Q: What does WC give for Cs<sub>6</sub>OTeS in P3m1 (remark: doubtful: it includes the strain energy of another functional's geometry)?
A: The energy relative to the composition-weighted average of Cs<sub>6</sub>OTe<sub>2</sub> and Cs<sub>6</sub>OS<sub>2</sub> in their P-3m1 forms is 11.70 meV atom⁻¹.